Simulation summary

Crystal & Space group & Theory & Result \\
\hline
Tm2Al3 & Fdd2 & DFT-r2SCAN & r2SCAN square-wire resistivity ρ (w = 8 nm, T = 300 K, any SOC correction included) 59.6 μΩ-cm; τ$_{Drude}$ (300 K, r2SCAN, SOC-corrected where applicable) 9.7 fs; electrical resistivity due to phonon scattering at 77 K in the Ziman approximation, using r2SCAN with any correction for spin-orbit interaction 9.35 μΩ-cm; plasma frequency ω$_{p}$ (r²SCAN, with any spin-orbit correction) 2.94 eV; temperature coefficient of the phonon-limited resistivity at 300 K (r2SCAN, with any spin-orbit correction) 0.366 % per K; resistivity anisotropy ρ$_{max}$/ρ$_{min}$ 2.35 \\
inverse Heusler CoFe$_{2}$Si & #216 & r2SCAN+DMFT at 600 K with a fixed double counting, paramagnetic, with an assumed rate for phonons & dc resistivity ρ at T = 600 K (DMFT) 181 μΩ-cm; Seebeck coefficient S at T = 600 K from dynamical mean-field theory -31.2 μV/K \\
Zr$_{5}$CSb$_{3}$ & #193 & DFT-r2SCAN & volume 20 Å³ per atom \\
ZrSc$_{2}$N$_{3}$ & #71 & r2SCAN, with independent particles & imaginary part of the film's refractive index at 365 nm 0.67; n (film, λ = 365 nm) 2.62 \\